In the lab, CsF (Fm-3m) shows a formation enthalpy of -554.7 kJ/mol (298 K). With HSE06, we obtain for rock salt CsF (Fm-3m, No. 225) an E_f of -2.70 eV atom⁻¹. Calculations on LiAlS2 (Pna2_1, No. 33) (start: r²SCAN) with G₀W₀@r2SCAN yield a minimum over k of E_c(k) − E_v(k) in r2SCAN-based G0W0 of 6.31 eV and a G₀W₀/r²SCAN gap difference E_g(direct) − E_g(fundamental) of 0.00 eV. Calculations on Li2MgTiO4 (I-4m2, No. 119) with HSE06 yield a calculated band gap of 3.47 eV. Calculations on CsPb2 (P6_3/mmc, No. 194) with r2SCAN yield a V/N of 45.3 A^3/atom. In experiments on FePS (P21/c), the density is 4.84 g/cm³ (arsenopyrite type, 298 K, X-ray density). With r2SCAN, we obtain for FePS (P2_1/c, No. 14) a density of 4.99 g cm⁻³, a ΔE vs. competing phases of -22 meV per atom and an E_coh per atom of 4.17 eV atom⁻¹. Calculations on Re4Os5Pd (Cm, No. 8) (no spin) with r2SCAN yield an E_f of -0.03 eV atom⁻¹. Calculations on CsO (I4/mmm, No. 139) with r2SCAN+U yield a total magnetic moment per atom of 0.00 μB per atom. With r2SCAN, we obtain for Cs2Ti2O5 (R32) a calculated direct gap E_g^dir of 4.24 eV. Experimentally, BaO (NaCl type, Fm-3m) has a smallest direct gap of 3.98 eV (single crystal, 2 K, direct gap at X point). With HSE06, we obtain for BaO (R3m, No. 160) a calculated direct gap E_g^dir of 3.85 eV. Calculations on NaTi2VSe4 (C2/m) with r2SCAN yield a largest local moment of 2.46 μB, a spontaneous magnetization of 0.00 T, a spin polarization ratio at the Fermi energy (absolute value) of 0.0 % and an energetic preference for ferromagnetism over the lowest-lying alternative ordering of -44 meV per magnetic atom. Calculations on Tl2Se (Cmc2_1, No. 36) with HSE06 yield a calculated direct gap E_g^dir of 0.67 eV and a calculated band-gap energy (incl. SOC) of 0.21 eV. Calculations on Ba4ZnTiOs2O12 (P4/mmm, No. 123) with r2SCAN yield a V/N of 13.1 A^3/atom. With r2SCAN, we obtain for YCo4In (F-43m, No. 216) a total magnetic moment per atom of 1.08 μB per atom. Calculations on HgSe3S3 (P-1) with r2SCAN+rVV10 yield a calculated band gap of 1.04 eV. Calculations on TlBiF6 (Pmn2_1, No. 31) with HSE06 yield a calculated direct gap E_g^dir of 3.75 eV. In the lab, Ba2SrPuO6 (phase not stated) shows a formation enthalpy of -3023.3 kJ/mol (single crystal, 298.15 K). Calculations on Ba2SrPuO6 (P2_1/c, No. 14) with r2SCAN yield an E_f of -3.07 eV atom⁻¹. With PBE, we obtain for K2PtPb (Cmcm, No. 63) a total magnetic moment per atom of 0.00 μB per atom. Calculations on Y2MgO2Br4 (P2_1/m, No. 11) with HSE06 yield a calculated band gap of 5.24 eV. Calculations on LiThFeH5 (Imm2) (gap: HSE06, wavelength: 589, thickness: 500) with an independent-particle absorption spectrum (r2SCAN, shifted to HSE06's gap) yield a calculated blueshift of the optical absorption onset from the electronic band gap of 0.23 eV, a polarization-dependent absorption edge shift of 0.03 eV, an α(589 nm) of 8.47 per μm, a photovoltaic efficiency limit for an absorber thickness of 500 nm of 25.1 %, an index of refraction at 589 nm of 2.78 and a Δn(589 nm) of 0.247. Calculations on Zr2IBr2Cl3 (Amm2, No. 38) with r2SCAN+rVV10 yield an E_f of -1.76 eV atom⁻¹. Calculations on CdMn2SnS4 (Cmmm, No. 65) with r2SCAN yield a maximum spin polarization of the current over all directions of 0.0 %, a maximum altermagnetic spin splitting of 0.00 eV, an avg. altermagnetic splitting ΔE_avg of 0.000 eV and an energy of the lowest non-altermagnetic order relative to the lowest altermagnetic order of -0.4 meV per magnetic atom. Calculations on LiMgVO4 (Cmcm) with r2SCAN+rVV10 yield a modulus of rigidity of 62 GPa and a Young's modulus of 155 GPa. With r2SCAN+U, we obtain for Cs2NiO3 (P-1) a spontaneous magnetization of 0.00 T and an energetic preference for ferromagnetism over the lowest-lying alternative ordering of -2 meV per magnetic atom. Calculations on CuFe2Ge2N5 (C2, No. 5) with r2SCAN yield a maximum altermagnetic spin splitting of 0.21 eV, an avg. altermagnetic splitting ΔE_avg of 0.045 eV and an energy of the lowest non-altermagnetic order relative to the lowest altermagnetic order of 28.7 meV per magnetic atom. Calculations on pyrite-type MgTe2 with DD-RSH-CAM with spin-orbit coupling yield a calculated band gap of 1.90 eV. With r2SCAN+U, we obtain for Cs4Ti3F12 (Immm) (remark: the magnetic order is undecided) a largest local moment of 1.28 μB, a spontaneous magnetization of 0.07 T and an energetic preference for ferromagnetism over the lowest-lying alternative ordering of -2 meV per magnetic atom. Calculations on Sr2MnO3F (P4/nmm, No. 129) with r2SCAN+U+rVV10 yield a total magnetic moment per atom of 0.00 μB per atom. With r2SCAN, we obtain for CaEuBe2O4 (I-4, No. 82) an E_f of -2.84 eV atom⁻¹. Calculations on Be2ScF7 (C2/c, No. 15) with PBE0 yield a total magnetic moment per atom of 0.00 μB per atom. Calculations on PdSn2 (Fm-3m, No. 225) (wavelength: 633, thickness: 10) with r2SCAN, for the best-conducting or the mean polarisation yield a lowest plasmon energy ħω_p (highest-conductivity or averaged polarization) of 13.35 eV. With r2SCAN+rVV10, we obtain for CaSiP2 (Fdd2) a density of 2.50 g cm⁻³, a ΔE vs. competing phases of 22 meV per atom and an E_coh per atom of 4.34 eV atom⁻¹. With r2SCAN+rVV10, we obtain for Cs2Bi4S7 (C2/m, No. 12) a total magnetic moment per atom of 0.00 μB per atom.